First-principles data

When Be2Cd3Se3Te2 in R3m is calculated with PBEsol, the directional harmonic mean hole mass ⟨1/m_h*⟩⁻¹ is 0.233 m₀. We ran PBEsol on Au2CaSiS4 in I222 (remark: doubtful: it relaxed to a cell whose proportions differ from the given one's by over 8%) and found that its average electron effective mass is 0.27 m₀. When CoFe3 in Immm (biaxially strained by +3% in the (010) plane) is calculated with PBEsol, the theoretical E_g is 0.00 eV. When Ni2IrTa in P4/mmm is calculated with HSE06, the formation energy per atom is -0.47 eV atom⁻¹. When Mo2VS4 in C2/m (+2.4% [001] uniaxial strain) is calculated with r2SCAN, the theoretical E_g is 0.00 eV. We ran PBEsol on Cr2CuS4 in I4_1/amd (biaxially strained by +2% in the (001) plane) and found that its DOS near E_F (about ±0.4 eV) is 0.443 states/eV per atom, its spin polarisation near the Fermi level is 80.28 %, its largest atomic spin magnetic moment is 2.651 Bohr magnetons, its elastic strain energy is 5.864 meV/atom and its mean in-plane stress σ_∥ (positive = tensile) is 2.954 GPa. We ran r²SCAN+D4 on C4H12Si in Pnma (at 8 GPa) and found that its directional harmonic mean hole mass ⟨1/m_h*⟩⁻¹ is 1.292 m₀. When SiO2 in P2_12_12_1 (biaxially strained by +1% in the (010) plane) is calculated with BEEF-vdW, the directional harmonic mean hole mass ⟨1/m_h*⟩⁻¹ is 1.885 m₀.